{"formula": "Zr7O11N2", "sg": "P1", "xc": "a calculation of effective masses (r2SCAN on HSE06's structure, without spin-orbit coupling)", "distance from the electrons' edge to the other spin's [eV]": 0.00, "electrons' distance to the next band at their edge [eV]": 0.19, "holes' least distance to the next band, among the states near their edge [eV]": 0.07, "hole mass in the lightest direction [mₑ]": 3.83, "distance from the holes' edge to the other spin's [eV]": 0.00, "holes' distance to the next band at their edge [eV]": 0.27}
{"formula": "Mg2NbN3", "sg": "C2/c", "xc": "a calculation of effective masses (r2SCAN on HSE06's structure, without spin-orbit coupling)", "distance from the electrons' edge to the other spin's [eV]": 0.00, "electrons' distance to the next band at their edge [eV]": 1.55, "holes' least distance to the next band, among the states near their edge [eV]": 0.40, "hole mass in the lightest direction [mₑ]": 0.46, "hole mass in the heaviest direction [mₑ]": 1.43, "distance from the holes' edge to the other spin's [eV]": 0.00}
{"formula": "spinel-type BeP2N4", "xc": "a calculation of effective masses (r2SCAN on HSE06's structure, without spin-orbit coupling)", "distance from the electrons' edge to the other spin's [eV]": 0.00, "electrons' distance to the next band at their edge [eV]": 0.00, "holes' least distance to the next band, among the states near their edge [eV]": 0.15, "hole mass in the lightest direction [mₑ]": 0.82, "hole mass in the heaviest direction [mₑ]": 0.82, "distance from the holes' edge to the other spin's [eV]": 0.00}
{"formula": "Mg4Nb2O9", "sg": "P-3c1", "xc": "a calculation of effective masses (r2SCAN on HSE06's structure, without spin-orbit coupling)", "distance from the electrons' edge to the other spin's [eV]": 0.00, "electrons' distance to the next band at their edge [eV]": 0.50, "holes' least distance to the next band, among the states near their edge [eV]": 0.00, "hole mass in the lightest direction [mₑ]": 2.63, "hole mass in the heaviest direction [mₑ]": 7.55, "distance from the holes' edge to the other spin's [eV]": 0.00}
{"formula": "diamond-cubic Ge", "sg": "Fd-3m", "xc": "a calculation of effective masses (r2SCAN on HSE06's structure, without spin-orbit coupling)", "distance from the electrons' edge to the other spin's [eV]": 0.00, "electrons' distance to the next band at their edge [eV]": 2.40, "holes' least distance to the next band, among the states near their edge [eV]": 0.00, "hole mass in the lightest direction [mₑ]": 0.22, "hole mass in the heaviest direction [mₑ]": 0.22, "distance from the holes' edge to the other spin's [eV]": 0.00, "lab value": "hole mass = 0.34 m_e (density-of-states, split-off band included)"}
{"formula": "Bi14WO24", "sg": "P1", "xc": "a calculation of effective masses (r2SCAN on HSE06's structure, without spin-orbit coupling)", "distance from the electrons' edge to the other spin's [eV]": 0.00, "electrons' distance to the next band at their edge [eV]": 0.44, "holes' least distance to the next band, among the states near their edge [eV]": 0.02, "hole mass in the lightest direction [mₑ]": 6.83, "hole mass in the heaviest direction [mₑ]": 11.82, "distance from the holes' edge to the other spin's [eV]": 0.00}
{"formula": "AsTeSe2", "sg": "P1", "xc": "a calculation of effective masses (r2SCAN on HSE06's structure, without spin-orbit coupling)", "distance from the electrons' edge to the other spin's [eV]": 0.00, "electrons' distance to the next band at their edge [eV]": 0.51, "holes' least distance to the next band, among the states near their edge [eV]": 0.02, "hole mass in the lightest direction [mₑ]": 1.94, "hole mass in the heaviest direction [mₑ]": 7.68, "distance from the holes' edge to the other spin's [eV]": 0.00}
{"formula": "wurtzite LiBr", "xc": "a calculation of effective masses (r2SCAN on HSE06's structure, without spin-orbit coupling)", "distance from the electrons' edge to the other spin's [eV]": 0.00, "electrons' distance to the next band at their edge [eV]": 2.02, "holes' least distance to the next band, among the states near their edge [eV]": 0.00, "hole mass in the lightest direction [mₑ]": 1.07, "hole mass in the heaviest direction [mₑ]": 3.57, "distance from the holes' edge to the other spin's [eV]": 0.00}